At the DFT (PBEsol) level, a MnCo3(100) slab [#139] (thickness t = 3.5 Å) shows a net spin moment of 2.3 μB/atom.